Calculated properties

amorphous S0.7Ge0.3
functional: r2SCAN
remark: a learned potential made the glass
ε_s: 5.85

amorphous Al0.65Na0.35O1.15
functional: r2SCAN+rVV10
remark: a learned potential made the glass
volumetric mass density: 2.662 g/cm^3
Young's modulus of elasticity: 87.3 GPa
average cation coordination number: 4.49
average nearest-neighbor bond length: 2.025 Å
formation energy: -2.92 eV per atom

amorphous Ge47Te29Se15S9
functional: r2SCAN
remark: a learned potential made the glass
ε_s: 21.3

amorphous Co78Nb15B7
functional: r2SCAN
remark: a learned potential made the glass
volumetric mass density: 8.733 g/cm^3
mean coordination number (MCN): 12.3
average nearest-neighbor bond length: 2.536 Å
formation energy: 0.0585 eV per atom

amorphous Zr0.65W0.35O2.35
functional: r2SCAN with HSE06's shift
remark: a learned potential made the glass
calculated optical band gap (Tauc): 4.42 eV
refractive index at 633 nm: 2.074

amorphous As14Ge33Sb15Se38
functional: r2SCAN
remark: a learned potential made the glass
ε_s: 19.9

amorphous Ga0.5Ta0.5O2
functional: r2SCAN
remark: a learned potential made the glass
ε_s: 13.7

amorphous Si oxynitride with 32% N
functional: r2SCAN
remark: a learned potential made the glass
formation energy: -2.197 eV per atom

amorphous Sb5Te87S8
functional: r2SCAN with HSE06's shift
remark: a learned potential made the glass
refractive index at 1550 nm: 5.173

amorphous Si0.56B0.44O1.78
functional: r2SCAN
remark: a learned potential made the glass
ε_s: 3.72

amorphous Si40B30P30 oxide
functional: r2SCAN
remark: a learned potential made the glass
ε_s: 4.21

amorphous In15Sb27Se58
functional: r2SCAN+rVV10
remark: a learned potential made the glass
volumetric mass density: 5.384 g/cm^3
Young's modulus of elasticity: 24.7 GPa
mean coordination number (MCN): 3.10
average nearest-neighbor bond length: 2.698 Å
formation energy: -0.325 eV per atom

amorphous Al76Lu16Zr8 oxynitride with 50% N
functional: r2SCAN+rVV10
remark: a learned potential made the glass
volumetric mass density: 4.669 g/cm^3
Young's modulus of elasticity: 175 GPa
average cation coordination number: 4.58
average nearest-neighbor bond length: 1.976 Å
formation energy: -2.33 eV per atom

amorphous Al0.65Pb0.25Si0.1O1.425
functional: r2SCAN with HSE06's shift
remark: a learned potential made the glass
calculated optical band gap (Tauc): 4.16 eV
refractive index at 633 nm: 1.839

amorphous Al0.7Sr0.3O1.35
functional: r2SCAN+rVV10
remark: a learned potential made the glass
volumetric mass density: 3.541 g/cm^3
Young's modulus of elasticity: 100 GPa
average cation coordination number: 5.05
average nearest-neighbor bond length: 2.115 Å
formation energy: -3.26 eV per atom

amorphous Ge16In18Se55Te11
functional: r2SCAN with HSE06's shift
remark: a learned potential made the glass
refractive index at 1550 nm: 2.866